- a-SiO2 slab with 4.1 surface OH per nm², MoCl5 adsorbed on a full inhibitor layer of CF3COOH (bound by CF3COOH + OH* → C2O2F3* + H2O; 3.4 per nm²), lateral cell area: 1.45 nm²: transition-state theory on HSE06-D3(BJ)//r2SCAN+rVV10 (remark: not checked against measurements; one patch of a glass that a learned potential made; the slab has a lower form; with estimated vibrations) lg(k_des/s⁻¹), molecular desorption, T = 250 °C 12.7
- bare, unpassivated (110) RuAl, surface Al atom (bonded to 6 Ru and 2 Al, and to N and Si of the adsorbate; 0.2 Å above the adsorbate-free surface's top heavy atom) beside reacted SiH2(NMe2)2 (split into C4H12N2Si (on Al and Ru) and 2 × H (on Ru)), 1.00 nm⁻² coverage: r2SCAN+rVV10 (remark: other products may be lower) minimum Al–Ru bond length 2.57 angstrom, maximum Al–Ru bond length 2.67 angstrom, internuclear distance of the aluminum-aluminum bond 2.99 angstrom, Al–N bond length to the adsorbate 2.18 angstrom, Al–Si bond length to the adsorbate 2.62 angstrom
- GeSi3 (space group P-4m2), fluorine on the germanium site (F_{Ge}), alloy with ordered site occupancies: r2SCAN with HSE06 band edges (remark: this method missed its lab check) maximum stable charge state 1 e
- In-doped wurtzite AlN with In on 8.33% of cation sites, fully relaxed, single Al44In4N48 SQS: HSE06 vL along c at constant D 10.29 km/s